First-principles data

transition-state theory on rev-vdW-DF2//r2SCAN+rVV10 gives tetrakis(ethylmethylamido)hafnium adsorbed on a full inhibitor layer of butanethiol (bound by BuSH → C4H9S* + ½ H2; 5.7 per nm²), less one molecule per cell, on bare Ru(0001) (1.57 nm² cell, gas at 10 Pa) (remark: not checked against measurements; with estimated vibrations) a log10 of the equilibrium fractional coverage by the intact molecule, ignoring reactions (250 °C) of -11.4. transition-state theory on rev-vdW-DF2//r2SCAN+rVV10 gives Mo(CO)6 adsorbed on a full inhibitor layer of bis(dimethylamino)dimethylsilane (bound by SiMe2(NMe2)2 + H* → SiC4H12N* + C2H7N; 2.1 per nm²), less one molecule per cell, on non-crystalline SiO₂ with 4.1 surface OH groups per square nanometer (cell footprint 1.45 nm², gas pressure set to 10 Pa) (remark: not checked against measurements; one patch of a glass that a learned potential made; the reference layer relaxed to a lower form; the slab has a lower form; with estimated vibrations) a log10 of the equilibrium fractional coverage by the intact molecule, ignoring reactions (250 °C) of -8.6. transition-state theory on ωB97M-V//r2SCAN+rVV10 gives tricarbonyl(trimethylenemethane)ruthenium adsorbed on a full inhibitor layer of 1,2,4-triazole (bound by triazole + NH2* → C2H2N3* + NH3; 3.4 per nm²), less one molecule per cell, on a-Si₃N₄ with 4.3 NH₂/nm² and 4.3 NH/nm² (cell footprint 1.16 nm², gas pressure set to 10 Pa) (remark: not checked against measurements; one patch of a glass that a learned potential made; the slab has a lower form; with estimated vibrations) a log10 of the equilibrium fractional coverage by the intact molecule, ignoring reactions (250 °C) of -6.2. transition-state theory on r2SCAN+rVV10 predicts that tetraisopropoxohafnium adsorbed on a full inhibitor layer of butanethiol (bound by BuSH → C4H9* + S* + ½ H2; 2.7 per nm²) on clean W(110) surface (cell footprint 1.48 nm², gas pressure set to 10 Pa) (remark: not checked against measurements; with estimated vibrations) has a log10 of the equilibrium fractional coverage by the intact molecule, ignoring reactions (250 °C) of -7.3. transition-state theory on rev-vdW-DF2//r2SCAN+rVV10 gives HfCl4 adsorbed on a full inhibitor layer of acetic acid (bound by AcOH + OH* → C2H3O2* + H2O; 5.4 per nm²) on non-crystalline Al₂O₃ with 7.2 surface OH groups per square nanometer (cell footprint 1.11 nm², gas pressure set to 10 Pa) (remark: not checked against measurements; one patch of a glass that a learned potential made; the reference layer relaxed to a lower form; the slab has a lower form; with estimated vibrations) a log10 of the equilibrium fractional coverage by the intact molecule, ignoring reactions (250 °C) of -1.0. transition-state theory on rev-vdW-DF2//r2SCAN+rVV10 predicts that tricarbonyl(trimethylenemethane)ruthenium adsorbed on a full inhibitor layer of CF3COOH (bound by CF3COOH → C2O2F3* + ½ H2; 5.6 per nm²), less one molecule per cell, on bare TiN(100) surface (cell footprint 1.78 nm², gas pressure set to 10 Pa) (remark: not checked against measurements; its electronic state is in doubt; with estimated vibrations) has a log10 of the equilibrium fractional coverage by the intact molecule, ignoring reactions (250 °C) of -9.8. transition-state theory on rev-vdW-DF2//r2SCAN+rVV10 gives H2 adsorbed on a full inhibitor layer of (dimethylamino)trimethylsilane (bound by SiMe3(NMe2) + H* → SiC3H9* + C2H7N; 2.7 per nm²) on amorphous WO3 with 4.1 OH per nm² (a model of tungsten's native oxide) (1.46 nm² cell, gas at 10 Pa) (remark: r2SCAN+rVV10 missed its lab check on layers' densities and losses; one patch of a glass that a learned potential made) a log10 of the equilibrium fractional coverage by the intact molecule, ignoring reactions (250 °C) of -7.8. transition-state theory on ωB97M-V//r2SCAN+rVV10 predicts that (cyclopentadienyl)tris(dimethylamido)hafnium adsorbed on a full inhibitor layer of HCOOH (bound by HCOOH + OH* → CHO2* + H2O; 6.7 per nm²), less one molecule per cell, on non-crystalline HfO₂ with 6.7 surface OH groups per square nanometer (cell footprint 1.19 nm², gas pressure set to 10 Pa) (remark: not checked against measurements; one patch of a glass that a learned potential made; with estimated vibrations) has a log10 of the equilibrium fractional coverage by the intact molecule, ignoring reactions (250 °C) of -4.7. transition-state theory on rev-vdW-DF2//r2SCAN+rVV10 gives bis(ethylcyclopentadienyl)ruthenium adsorbed on a full inhibitor layer of diethyl sulfide (bound by Et2S → C4H9S* + ½ H2; 2.7 per nm²) on clean Cu(111) surface (cell footprint 1.48 nm², gas pressure set to 10 Pa) (remark: not checked against measurements; with estimated vibrations) a log10 of the equilibrium fractional coverage by the intact molecule, ignoring reactions (250 °C) of -9.5.